Simulation summary

With GGA-PBE, we obtain for BaNCSCl [P21/m] a shortest distance from Ba to its first shell of neighbours of 2.872 Å and a longest distance from Ba to its first shell of neighbours of 3.671 Å.